First-principles data

Within PET-MAD-S 1.6 (machine-learned potential), Nb2Mo3N5 (space group P-6m2) is found to have a Hill-averaged shear modulus G<sub>H</sub> of 136.8 GPa, a Young's modulus (Voigt–Reuss–Hill average) of 348.1 GPa, a c<sub>11</sub> of 438.5 GPa, a c<sub>12</sub> of 160.6 GPa, a c<sub>13</sub> of 137.7 GPa and a c<sub>33</sub> of 552.8 GPa.

BaEu5Ca2Mg4 (space group I4/mmm) was studied in MACE-MPA-0 (machine-learned potential), where its Hill-averaged shear modulus G<sub>H</sub> equals 10.76 GPa, its Young's modulus (Voigt–Reuss–Hill average) equals 26.68 GPa, its maximum phonon frequency at Γ (simulation cell) equals 162.7 1/cm, its Voigt-Reuss-Hill Poisson ratio ν<sub>VRH</sub> equals 0.240, its longitudinal sound velocity v<sub>l</sub> (polycrystalline) equals 2.812 km/s and its polycrystalline transverse sound velocity equals 1.644 km/s.

Within MACE-MPA-0 (machine-learned potential), LaNiAl (space group C2/m, #12) is found to have a Hill-averaged shear modulus G<sub>H</sub> of 24.92 GPa, a Young's modulus (Voigt–Reuss–Hill average) of 65.30 GPa, a Voigt-Reuss-Hill Poisson ratio ν<sub>VRH</sub> of 0.310, a longitudinal sound velocity v<sub>l</sub> (polycrystalline) of 3.922 km/s, a polycrystalline transverse sound velocity of 2.058 km/s and an elastic Debye temperature θ<sub>D</sub> of 247.9 K. In experiments on LaNiAl (phase not stated), the Debye temperature is 228 K (calorimetric, heat capacity).

Within PET-OMat-S (machine-learned potential), BaY<sub>3</sub>Al<sub>8</sub> (space group P3m1, #156) is found to have a Hill-averaged shear modulus G<sub>H</sub> of 49.02 GPa, a Young's modulus (Voigt–Reuss–Hill average) of 117.6 GPa, a c<sub>11</sub> of 136.9 GPa, a c<sub>12</sub> of 31.98 GPa, a c<sub>13</sub> of 35.33 GPa and a c<sub>33</sub> of 109.9 GPa.

Within Stillinger-Weber (force field), Cd3HgS3Se (space group Pm) is found to have a Hill-averaged shear modulus G<sub>H</sub> of 34.43 GPa, a Young's modulus (Voigt–Reuss–Hill average) of 86.63 GPa, a Voigt-Reuss-Hill Poisson ratio ν<sub>VRH</sub> of 0.258, a longitudinal sound velocity v<sub>l</sub> (polycrystalline) of 4.276 km/s, a polycrystalline transverse sound velocity of 2.441 km/s and an elastic Debye temperature θ<sub>D</sub> of 274.0 K.

Within rVV10+SOC, PoAl2S4 (space group I4/m) is found to have a Hill-averaged shear modulus G<sub>H</sub> of 19.12 GPa, a Young's modulus (Voigt–Reuss–Hill average) of 45.26 GPa, a c<sub>11</sub> of 46.18 GPa, a c<sub>12</sub> of -0.57 GPa, a c<sub>13</sub> of 12.50 GPa and a c<sub>33</sub> of 93.36 GPa.

Within SevenNet-0 (machine-learned potential), SnTaNbS<sub>4</sub>O<sub>2</sub> (space group Cm, #8) is found to have a Hill-averaged shear modulus G<sub>H</sub> of 19.09 GPa, a Young's modulus (Voigt–Reuss–Hill average) of 51.26 GPa, a maximum phonon frequency at Γ (simulation cell) of 475.7 1/cm, a Voigt-Reuss-Hill Poisson ratio ν<sub>VRH</sub> of 0.343, a longitudinal sound velocity v<sub>l</sub> (polycrystalline) of 4.008 km/s and a polycrystalline transverse sound velocity of 1.960 km/s.

Within PET-OMat-S+D3(BJ) (machine-learned potential), PbMg<sub>4</sub>Se<sub>5</sub> (space group Imm2, #44) is found to have a Hill-averaged shear modulus G<sub>H</sub> of 7.46 GPa, a Young's modulus (Voigt–Reuss–Hill average) of 21.00 GPa, a Voigt-Reuss-Hill Poisson ratio ν<sub>VRH</sub> of 0.407, a longitudinal sound velocity v<sub>l</sub> (polycrystalline) of 3.401 km/s, a polycrystalline transverse sound velocity of 1.345 km/s and an elastic Debye temperature θ<sub>D</sub> of 149.1 K.

Within PET-MAD-S 1.6 (machine-learned potential), MgPdZn (space group Amm2, #38) is found to have a Hill-averaged shear modulus G<sub>H</sub> of 35.80 GPa, a Young's modulus (Voigt–Reuss–Hill average) of 94.78 GPa, a Voigt-Reuss-Hill Poisson ratio ν<sub>VRH</sub> of 0.324, a longitudinal sound velocity v<sub>l</sub> (polycrystalline) of 4.405 km/s, a polycrystalline transverse sound velocity of 2.248 km/s and an elastic Debye temperature θ<sub>D</sub> of 301.9 K.

BaSrSn (space group F-43m) was studied in LDA, where its Hill-averaged shear modulus G<sub>H</sub> equals 11.93 GPa, its Young's modulus (Voigt–Reuss–Hill average) equals 31.08 GPa, its c<sub>11</sub> equals 48.07 GPa, its c<sub>12</sub> equals 15.35 GPa and its c<sub>44</sub> equals 9.64 GPa.

Within SevenNet-0 (machine-learned potential), CsCdBiBr<sub>6</sub> (space group P312, #149) is found to have a Hill-averaged shear modulus G<sub>H</sub> of 3.91 GPa, a Young's modulus (Voigt–Reuss–Hill average) of 10.43 GPa, a c<sub>11</sub> of 20.09 GPa, a c<sub>12</sub> of 11.02 GPa, a c<sub>13</sub> of 7.39 GPa and a c<sub>33</sub> of 10.12 GPa.

Within PBEsol, LuBiV<sub>2</sub>O<sub>8</sub> (space group I-4, #82) is found to have a Hill-averaged shear modulus G<sub>H</sub> of 56.35 GPa, a Young's modulus (Voigt–Reuss–Hill average) of 150.2 GPa, a c<sub>11</sub> of 239.2 GPa, a c<sub>12</sub> of 124.8 GPa and a c<sub>13</sub> of 104.6 GPa.